DFT results

[r²SCAN] Ru6Ga5Al intermetallic [Cmmm]: ⟨V_Bader⟩(Ru) = 17.0 Å³, ⟨V_Bader⟩(Ga) = 10.8 Å³, ⟨V_Bader⟩(Al) = 5.0 Å³
[r²SCAN] ClO4RuSr [P-1]: ⟨V_Bader⟩(Sr) = 17.3 Å³, ⟨V_Bader⟩(Ru) = 12.4 Å³, ⟨V_Bader⟩(Cl) = 33.0 Å³, ⟨V_Bader⟩(O) = 17.1 Å³
[r²SCAN] AgO3P [P21/c]: ⟨V_Bader⟩(Ag) = 20.1 Å³, ⟨V_Bader⟩(P) = 2.8 Å³, ⟨V_Bader⟩(O) = 14.4 Å³
[r²SCAN] zirconium manganese gallium germanide Zr3MnGa3Ge2 [P-62m]: ⟨V_Bader⟩(Zr) = 15.4 Å³, ⟨V_Bader⟩(Mn) = 14.3 Å³, ⟨V_Bader⟩(Ga) = 16.3 Å³, ⟨V_Bader⟩(Ge) = 22.5 Å³
[r²SCAN] potassium copper sulfide KCu3S2 [C2/m]: ⟨V_Bader⟩(K) = 20.2 Å³, ⟨V_Bader⟩(Cu) = 12.7 Å³, ⟨V_Bader⟩(S) = 24.1 Å³
[r²SCAN] AsS2SnY4 [Imma]: ⟨V_Bader⟩(Y) = 16.0 Å³, ⟨V_Bader⟩(Sn) = 38.2 Å³, ⟨V_Bader⟩(As) = 33.7 Å³, ⟨V_Bader⟩(S) = 29.5 Å³
[r²SCAN] BSe3Tl [Cc]: ⟨V_Bader⟩(Tl) = 31.8 Å³, ⟨V_Bader⟩(B) = 6.5 Å³, ⟨V_Bader⟩(Se) = 29.1 Å³
[r²SCAN] Ti5RhPt2 intermetallic [P-4m2]: ⟨V_Bader⟩(Ti) = 10.8 Å³, ⟨V_Bader⟩(Rh) = 20.1 Å³, ⟨V_Bader⟩(Pt) = 24.7 Å³
[r²SCAN] pyrite-type GeN2: ⟨V_Bader⟩(Ge) = 7.1 Å³, ⟨V_Bader⟩(N) = 9.2 Å³
[r²SCAN] La3Si2O7Cl3 [P21]: ⟨V_Bader⟩(La) = 18.8 Å³, ⟨V_Bader⟩(Si) = 2.8 Å³, ⟨V_Bader⟩(O) = 14.9 Å³, ⟨V_Bader⟩(Cl) = 26.3 Å³
[r²SCAN] Co2NiPt intermetallic [I-4m2]: ⟨V_Bader⟩(Co) = 10.3 Å³, ⟨V_Bader⟩(Ni) = 10.5 Å³, ⟨V_Bader⟩(Pt) = 17.1 Å³
[r²SCAN] La3Rh4Al2 intermetallic [C2/m]: ⟨V_Bader⟩(La) = 22.3 Å³, ⟨V_Bader⟩(Rh) = 25.7 Å³, ⟨V_Bader⟩(Al) = 10.6 Å³
[r²SCAN] potassium calcium cadmium fluoride K3CaCd2F9 [P-3m1]: ⟨V_Bader⟩(K) = 21.5 Å³, ⟨V_Bader⟩(Ca) = 11.1 Å³, ⟨V_Bader⟩(Cd) = 13.7 Å³, ⟨V_Bader⟩(F) = 16.9 Å³
[r²SCAN+rVV10] AsLa4Se2Sn [P2/m]: ⟨V_Bader⟩(La) = 23.9 Å³, ⟨V_Bader⟩(Sn) = 41.7 Å³, ⟨V_Bader⟩(As) = 36.4 Å³, ⟨V_Bader⟩(Se) = 34.9 Å³
[r²SCAN+rVV10] indium telluride In2Te3 [Cc]: ⟨V_Bader⟩(In) = 24.5 Å³, ⟨V_Bader⟩(Te) = 43.9 Å³
[r²SCAN+rVV10] C14H18N4Se2 [P-1]: ⟨V_Bader⟩(C) = 9.5 Å³, ⟨V_Bader⟩(H) = 6.3 Å³, ⟨V_Bader⟩(N) = 13.4 Å³, ⟨V_Bader⟩(Se) = 29.8 Å³